SrGe5Te6 (space group C2/m); PBEsol (remark: doubtful); conduction-band effective mass: 0.11 mₑ
Cd1 Hg4 Mg2 Te7 (space group R3m); mTASK; conduction-band effective mass: 0.06 mₑ
RbTaSI2Cl2 (space group C2); rMGGAC; conduction-band effective mass: 2.23 mₑ
Au1 K1 O1 (space group I4/mmm); r2SCAN; conduction-band effective mass: 0.57 mₑ
Ba1 Ca3 H4 N4 (space group I4mm); TPSS; conduction-band effective mass: 0.32 mₑ
F4 In1 K1 Tl2 (space group Pm); PBEsol; conduction-band effective mass: 0.54 mₑ
Li1 O6 Sc1 Sn2 (space group R3); r2SCAN; conduction-band effective mass: 0.42 mₑ
H6 Hf1 K2 (space group P6̄2m); TM; conduction-band effective mass: 1.31 mₑ
Al6 Ga1 Sb7 (space group R3m); vdW-DF3-opt2; conduction-band effective mass: 0.07 mₑ
TlNaS (space group P4/nmm); PBEsol; conduction-band effective mass: 0.25 mₑ
Cl1 H1 Pb1 Se1 (space group C2/m); rVV10; conduction-band effective mass: 0.83 mₑ
Al1 Ge1 Te3 (space group P3̄1m); vdW-DF3-opt2 (remark: doubtful); conduction-band effective mass: 0.38 mₑ